First-principles data

## LaRh2P in Cmcm
r2SCAN results
modulus of rigidity: 56 GPa
elastic modulus (E): 148 GPa

## La3Al5SiO14(11-21) slab in P3
r2SCAN results
surface formation energy: 1.22 J m⁻²

## alpha-PbO2-type TiO2(111) slab
r2SCAN results
surface formation energy: 1.05 J m⁻²
measured: TiO2 (rutile, P42/mnm): mean surface energy = 2.2 J/m² (calorimetry)

## Y4Ge3Si in Pmm2, (001) surface
RPBE results
ΔE_N (RPBE): -0.27 eV

## Y3MgNi2Bi4 in R3m, (01-12) surface, no spin
r2SCAN+rVV10 results
surface formation energy: 1.14 J m⁻²

## Y11AgNb3ReO28 in P1
HSE06 results
net magnetic moment μ: 0.00 μB/atom

## Sb2Te3 in P-3c1
r2SCAN+rVV10 results
sliding energy barrier: 1.00 meV/Å^2
interlayer sliding barrier (at the harder gap if there are two): 1.00 meV/Å^2

## Sr2Zr5N8(20-1) slab in C2/m
r2SCAN results
ionization potential (IP): 3.86 eV

## Cu3Ga2Al9O18 in P-1
r2SCAN results
remark: or more
maximum eigenvalue of the hole effective-mass tensor: 50 m_e

## Sc3Zn3N(110) slab in Fd-3m
r2SCAN results
surface formation energy: 1.68 J m⁻²

## Cs4AsCl3 in P21
r2SCAN+rVV10 results
modulus of rigidity: 6 GPa
elastic modulus (E): 15 GPa

## K2Au2TiTe4 in I222
r2SCAN+rVV10 results
formation energy: -0.66 eV per atom

## Mg5Hg3 in P63/mcm, (10-11) surface
r2SCAN results
work function φ: 3.88 eV

## InAl2As3 in Cc
G0W0 from r2SCAN results
computed Eg,dir − Eg (G0W0, no excitonic effects): 0.00 eV

## delafossite AuAlO2 in R-3m
r2SCAN results
modulus of rigidity: 77.7 GPa
elastic modulus (E): 206 GPa

## BaMgBiI in P-3m1
optB88-vdW results
net magnetic moment μ: 0.00 μB/atom

## ZnWN2 in P63/mmc
r2SCAN results
formation energy: -0.41 eV per atom

## HfZnAlGe(111) slab in Pmmm
r2SCAN results
surface formation energy: 0.82 J m⁻²

## BiZnCl4 in P4/nnc
HSE06 results
computed E_gap: 3.68 eV

## rock-salt CaO
G0W0 from r2SCAN results
computed minimum direct band gap (G0W0+SOC): 6.90 eV
computed G0W0+SOC direct–fundamental gap difference: 0.45 eV

## Nb6CoGa3(011) slab in Amm2
r2SCAN results
surface formation energy: 2.10 J m⁻²

## NpOTe in P4/nmm
r2SCAN results
remark: the magnetic order is undecided
largest local moment: 2.83 Bohr magnetons
magnetic polarization J: 0.00 T
abs((N_↑ − N_↓)/(N_↑ + N_↓)) at EF: 0.00 %

## johachidolite CaAlB3O7
HSE06 with spin-orbit coupling where it matters, over all directions results
CBM effective mass: 0.85 m_e

## BeTe in F-43m, interstitial H
r2SCAN+rVV10, against HSE06's band edges results
donor ionization energy ΔED from the conduction band edge: 1.81 eV
acceptor CTL w.r.t. VBM: 0.85 eV
energy separation between the deepest defect level and the nearest band edge: 0.85 eV
formation energy of H_i⁺ at the VBM: 1.56 eV